Within DFT-PBEsol, Cd5S3Te2 [I-4m2] (-2.25% uniaxial strain along [001], other dimensions held) (remark: without LO-TO splitting) is found to have a highest zone-center phonon of 280 cm⁻¹.
tetragonal Al3PdSr [No. 107] was studied in PET-OMat-S (machine-learned potential) (remark: without LO-TO splitting), where its highest zone-center phonon equals 289 cm⁻¹.
Within SevenNet-l3i5 (machine-learned potential), Rh3Sn [I4/mmm] (-3% biaxial strain in the (100) plane, other dimensions held) (remark: without LO-TO splitting) is found to have a highest zone-center phonon of 223 cm⁻¹.
tetragonal hafnium titanate [No. 109] (+1.2% uniaxial strain along [001]) was studied in hybrid DFT (HSE06) (remark: without LO-TO splitting), where its highest zone-center phonon equals 820 cm⁻¹.